| compound | case | functional | remark | result |
|---|---|---|---|---|
| a-SiO₂ | reaction Si-O + CH3OH → Si-OCH3 + H-O of one molecule with one Si-O bond, mean over 3 typical bonds | PBE0-D3(BJ) on r2SCAN+rVV10 geometries | barely checked against measurements; a learned potential made the glass; probably about 0.2 eV too low, to judge by coupled cluster on molecules | transition-state energy (relative to the free gas and the empty glass) 1.38 eV; activation barrier (from the molecule's lowest state beside the bond) 1.55 eV |
| a-HfO₂ with an OH site density of 6.7 sites/nm² | reaction O-H* + HfI4 → O-HfI3* + HI at a full inhibitor layer of (dimethylamino)trimethylsilane (bound by SiMe3(NMe2) + H* → SiC3H9* + C2H7N; 2.5 per nm²), less one molecule per cell,, 1.19 nm² cell | ωB97M-V//r2SCAN+rVV10 | not checked against measurements; a higher saddle may lie on the way; a lower path may exist; one patch of a glass that a learned potential made; the top may be a constrained point on the way into the layer | transition-state energy (relative to the separated reactants) -0.73 eV; shift of the transition-state energy by the inhibitor (inhibited less uninhibited surface, each at its best site) 1.52 eV |
| a-Al₂O₃ with an OH site density of 7.2 sites/nm² | reaction O-H* + Ru(EtCp)2 → O-Ru(EtCp)* + EtCpH (Ru(EtCp)2 = bis(ethylcyclopentadienyl)ruthenium) at a full inhibitor layer of (dimethylamino)trimethylsilane (bound by SiMe3(NMe2) + H* → SiC3H9* + C2H7N; 2.7 per nm²), 1.11 nm² cell | rev-vdW-DF2//r2SCAN+rVV10 | not checked against measurements; a higher saddle may lie on the way; from a constrained structure, not a true saddle; one patch of a glass that a learned potential made; the slab has a lower form | transition-state energy (relative to the separated reactants) 2.94 eV; activation barrier (from the adsorbed state) 3.65 eV; shift of the transition-state energy by the inhibitor (inhibited less uninhibited surface, each at its best site) 2.00 eV |
| bare ruthenium(0001) | reaction Ru(tmm)(CO)3 → Ru(tmm)(CO)2* + CO* (Ru(tmm)(CO)3 = tricarbonyl(trimethylenemethane)ruthenium) at a full inhibitor layer of 3-hexyne (bound by hexyne → C6H9* + ½ H2; 3.2 per nm²), less one molecule per cell,, 1.57 nm² cell | rev-vdW-DF2//r2SCAN+rVV10 | not checked against measurements; the inhibitors move aside, over an unknown barrier; the top may be a constrained point on the way into the layer | transition-state energy (relative to the separated reactants) 1.13 eV; shift of the transition-state energy by the inhibitor (inhibited less uninhibited surface, each at its best site) 4.46 eV |
| a-Si₃N₄ surface bearing 4.3 NH₂ groups and 4.3 NH groups per nm² | reaction [C5H7O2]* + HfCp(OMe)3 → OMe* + [C5H7O2]Hf(C5H5)(OMe)2 (HfCp(OMe)3 = (cyclopentadienyl)trimethoxohafnium) at a full inhibitor layer of acetylacetone (enol) (bound by Hacac + NH2* → C5H7O2* + NH3; 3.4 per nm²), 1.16 nm² cell | rev-vdW-DF2//r2SCAN+rVV10 | not checked against measurements; from a constrained structure, not a true saddle; its edge-sharing tetrahedra may be unusually reactive; one patch of a glass that a learned potential made; the slab has a lower form | transition-state energy (relative to the separated reactants) 3.68 eV; activation barrier (from the adsorbed state) 4.46 eV |
| bare tungsten(110) | reaction Ta(NMe2)5 → Ta(NMe2)4* + NMe2* (Ta(NMe2)5 = pentakis(dimethylamido)tantalum) at a full inhibitor layer of (dimethylamino)trimethylsilane (bound by SiMe3(NMe2) → SiC5H14N* + ½ H2; 2.0 per nm²), 1.48 nm² cell | optB88-vdW//r2SCAN+rVV10 | not checked against measurements; the inhibitors move aside, over an unknown barrier | transition-state energy (relative to the separated reactants) 1.98 eV; activation barrier (from the adsorbed state) 2.83 eV; shift of the transition-state energy by the inhibitor (inhibited less uninhibited surface, each at its best site) 3.93 eV |